Computed values

At the DFT (r2SCAN) level, the (101) SrSnTe2 surface (C2/m, monoclinic) shows a specific surface energy of 0.2 J m-2.

According to r2SCAN+rVV10, the (201) Te7S2 surface (C2, monoclinic) has a specific surface energy of 0.2 J m-2.

According to DFT (r2SCAN), the (110) La13Bi11O24Se12 surface (Amm2, orthorhombic) has a specific surface energy of 1.1 J m-2.

At the DFT-PBEsol level, the (100) surface of PtHg2 (P4/mmm) shows a specific surface energy of 0.7 J m-2.

At the r2SCAN+rVV10 level, Ag2HgSiSe3S (Cm) shows a formation energy per atom of -0.3 eV/atom.

According to r2SCAN+rVV10, Al6Sb4Te3 (Imm2) has a formation energy per atom of -0.3 eV/atom.

At the hybrid DFT (HSE06) level, PtSiS (Pbca) shows a calculated minimum vertical gap between the valence and conduction bands of 1.91 eV and a calculated E_gap with SO coupling of 1.78 eV.

According to hybrid DFT (HSE06), CdCN2 (P6_3/mmc, hexagonal) has a calculated Eg of 3.4 eV.

According to r2SCAN+DMFT at 600 K with no U on the anions, paramagnetic, from the conductivity under 0.5 eV, ScTiN2 (R-3m, rhombohedral) (double counting: following, bands: r2scan, kelvin: 600, wavelength: 633) has an effective plasma frequency ωp from the DMFT optical spectral weight below 0.5 eV of 5.57 eV.

At the DFT (r2SCAN) level, Pt2HfO6 (P-31m, trigonal) shows a phononic thermal conductivity κph parallel to the crystallographic a axis at room temperature from the BTE at the r2SCAN level of 35.24 W m⁻¹ K⁻¹, a κL along b at room temperature (r2SCAN, phonon BTE) of 35.24 W m⁻¹ K⁻¹, a κL,c(300 K) from DFT (r2SCAN) + phonon BTE of 23.17 W m⁻¹ K⁻¹, a phonon mean free path at 50% cumulative lattice thermal conductivity at room temperature (BTE, r2SCAN) of 113.9 nm, an average lattice thermal conductivity κL at room temperature without isotope scattering (Boltzmann transport equation, r2SCAN) of 31.53 W m⁻¹ K⁻¹ and a four-phonon contribution to the total scattering rate of heat-carrying phonons at room temperature (BTE, r2SCAN) of 2.7 %.

According to isotropic Eliashberg theory in r2SCAN, Y3AlO (Pm-3m, cubic) (spin-orbit: if heavy) has an isotropic Eliashberg Tc (r2SCAN, SOC-corrected where applicable) of 0.7 K.

At the r2SCAN+U level, perovskite MnVO3 shows a crystal density of 5.11 g/cm^3 and a decomposition energy (negative if stable) of 57 meV atom⁻¹.

At the DFT (r2SCAN) level, the (211) Ta3Sb surface (Pm-3n, cubic) shows a specific surface energy of 2.1 J m-2.

At the DD-r2SCANH with spin-orbit coupling level, MgZnS2 (I-42d) shows a smallest vertical gap relative to the band gap Eg, both from DD-r2SCANH of 0.00 eV.

At the G₀W₀@r2SCAN (with r2SCAN's spin-orbit coupling added) level, NaCa2SbO (P4/mmm) shows a calculated smallest direct gap from G0W0 with spin-orbit coupling of 1.78 eV and a calculated energy of the minimum direct gap above Eg in G₀W₀ with SO coupling of 0.00 eV.

At the strained cells' stresses (r2SCAN) level, chalcopyrite AgGaTe2 (temperature: 600, bands: hse06, carriers: holes, doping: 19) shows a longitudinal modulus M passed to AMSET of 70 GPa.

According to DFT (r2SCAN), pyrite-type CdS2 (Pa-3) has a B0 of 67 GPa.

According to DFT (r2SCAN), Y5C3 (R-3m, rhombohedral) has an average volume per atom of 22 Å³/atom.

At the DFT (r2SCAN) level, BaSrBiInO6 (P2_1, monoclinic) shows a shear modulus of elasticity of 63 GPa and a Young's modulus (Y) of 164 GPa.

According to DFT (r2SCAN), CaZn2Al2Ge2 (P-3m1) has a crystal density of 4.29 g/cm^3, a decomposition energy (negative if stable) of 27 meV atom⁻¹, a cohesive energy of 3.18 eV/atom and a N(EF) of 0.10 per eV per atom.

At the Boltzmann equation in r2SCAN level, CdAlGe3Si3AsS (R3m, rhombohedral) (remark: without scattering by electrons; metallic, and in good metals electrons carry most of the heat; the lattice part leaves out scattering by electrons, so may be too high) shows a max-to-min anisotropy ratio of the phonon thermal conductivity at room temperature from r²SCAN BTE calculations of 3.49, a smallest eigenvalue of the κL tensor at room temperature (r2SCAN-BTE) of 6.52 W m⁻¹ K⁻¹ and an average lattice thermal conductivity at room temperature (r2SCAN) of 17.3 W m⁻¹ K⁻¹.

At the DFT (r2SCAN) level, CsAlS2 (C2/c) shows a crystal density of 2.97 g/cm^3, a decomposition energy (negative if stable) of -79 meV atom⁻¹ and a cohesive energy of 4.10 eV/atom.

At the DFT (r2SCAN) level, HgGa2Te2 (P-6m2, hexagonal) shows a crystal density of 6.00 g/cm^3, a decomposition energy (negative if stable) of 40 meV atom⁻¹ and a cohesive energy of 2.45 eV/atom.

At the DFT (r2SCAN) level, the (10-10) surface of TiNi3 (P63/mmc) (no spin) shows a specific surface energy of 2.5 J m-2.